First-principles data

Task: estimate the HSE06 result for Na2Nd2PtO6 [C2] (remark: 4f levels left out).
Answer: calculated E_g 3.83 eV

Q: What does r2SCAN give for a dilute Fe impurity in ordered Hf₀.₅Ti₀.₅N [R3̄m, #166]?
A: The enthalpy of dissolution per Fe atom is 0.98 eV, the dissolution energy of iron at saturation is 0.98 eV and the change in supercell volume due to one Fe atom is -3.4 Å3.

Q: What does r2SCAN give for the (111) surface of Sc4Pd3In [Im-3m]?
A: The surface energy is 1.30 J/m2.

Task: estimate the r2SCAN result for KPdSn3 [I4mm].
Answer: cell volume per atom 27.0 Å3/atom

Task: estimate the r2SCAN+rVV10 result for Mo₂ThGe₂C [P4/mbm, #127].
Answer: B_0 173 GPa

Q: What does r2SCAN+D4 give for TeSe4 [Cc]?
A: The sliding energy barrier is 3.26 meV Å⁻² and the interlayer sliding barrier (at the harder gap if there are two) is 3.26 meV Å⁻².

Q: What does r2SCAN+rVV10 give for a (100)-oriented surface of RuSn₇Ag₁₆Te₈S₁₆ [P1, #1]?
A: The surface energy is 0.41 J/m2.

Q: What does a learned potential give for AlZn₂CuSe₄ [I4̄2m, #121] (pair: Cu Zn)?
A: The minimum ΔE_swap for one atom pair (MLIP energies and geometries, no DFT relaxation) is 0.32 eV and the lowest alternative site-ordering energy with the crystal as zero, by MLIP on cells optimised with the MLIP and not DFT (smallest cells, or any cell when clearly below zero) is 3 meV/atom.

Q: What does r2SCAN+rVV10 give for Nb₂Te₂Se [P2₁/m, #11]?
A: The shear modulus of elasticity is 39 GPa and the Young's modulus is 99 GPa.

Task: estimate the r2SCAN result for ZnO [F-43m].
Answer: formation energy -1.62 eV/atom
In the lab, ZnO (zincite, P63mc) shows a formation enthalpy of -348.3 kJ/mol (298 K).

Q: What does r2SCAN+rVV10 give for BiScTe3 [R3m]?
A: The formation energy is -0.83 eV/atom.

Task: estimate the PBEsol, for its lowest face result for NbHfB₃ [Cmcm, #63].
Answer: surface energy 3.28 J/m2 and electron work function 4.26 eV

Q: What does r2SCAN give for Ru₂Y₅ [C2/c, #15]?
A: The shear modulus of elasticity is 27 GPa and the Young's modulus is 70 GPa.

Q: What does r2SCAN give for a (111)-oriented surface of ThSr₂O₄ [Pbam, #55]?
A: The surface energy is 0.96 J/m2.

Q: What does r2SCAN give for a dilute P solute in V6C5 [P3112]?
A: The enthalpy of dissolution per P atom is 0.92 eV, the dissolution energy of phosphorus at saturation is 2.63 eV and the change in supercell volume due to one P atom is 10.0 Å3.

Task: estimate the r2SCAN result for Ga₂ZnY₃ [P3̄m1, #164].
Answer: formation energy -0.58 eV/atom